formula  symmetry  functional  shear modulus [GPa]  Young's modulus [GPa]
CaNiIn$_2$  Cmcm  DFT-r2SCAN  35  88
Nb$_4$CN$_3$  P3m1  DFT-PBEsol  153  398
SrCa$_3$Sb$_4$S$_8$F$_4$  P1  r2SCAN+rVV10  17  43
IrSiS  P2$_1$/c  r2SCAN+rVV10  104  261
K7BaHfNb7O24  R3m  DFT-r2SCAN  69  176
GeSeS  I212121  DFT-r2SCAN  15  36
V2W2O11  P-1  r2SCAN+U  53  130
NaLiBaMgP$_2$  Pmc2$_1$  DFT-r2SCAN  27  67
Ta$_5$N$_6$  P6$_3$/mcm  DFT-r2SCAN  178  449
NdZn$_2$Ga$_2$  I4/mmm  DFT-r2SCAN  54  133
KCu$_3$Au$_2$  P6/mmm  DFT-r2SCAN  36  94
Cs$_2$W$_3$Mo$_3$Se$_6$  P-6  r2SCAN+rVV10  21  52
LiCo$_4$FeO$_8$  F-43m  r2SCAN+U  86  226
Lu$_4$Sc$_4$OsIr$_7$  P-43m  DFT-PBEsol  73  192
Nb6InSi  Pm-3  DFT-r2SCAN  57  155
W$_3$Be$_4$C$_5$  P-6m2  DFT-r2SCAN  267  623
NaMgBi  P4/nmm  r2SCAN+rVV10  16  40
Cs$_2$CuNbTe$_4$  Fddd  DFT-r2SCAN  6  15
Tm$_2$Cu(SO$_4$)$_2$(TeO$_3$)$_2$  P-1  r2SCAN+U  38  95
Si$_3$C$_4$  Pbam  r2SCAN+rVV10  171  412
ScTe$_3$  Cmcm  DFT-PBEsol  20  52
V$_5$Ge$_3$  I4/mcm  DFT-r2SCAN  113  268
VOF  I4/m  r2SCAN+U  31  85
PbGe2I6  R-3  r2SCAN+rVV10  9  23
Tc$_2$N  P6$_3$/mmc  DFT-r2SCAN  181  466
CsFe$_3$Te$_3$  P-3  r2SCAN+rVV10  12  30
Ti$_3$MoC$_4$  Pm-3m  DFT-r2SCAN  214  515
Co$_{13}$Al$_{11}$  P4/mmm  DFT-r2SCAN  118  291
TlSb$_2$O$_6$  P-31m  DFT (LDA)  43  114
Mg$_3$SbN  Pm-3m  DFT-r2SCAN  68  162
half-Heusler ThPtSn  -  DFT-r2SCAN  46  122
Cu2NiTiO4  C2/c  r2SCAN+U  51  137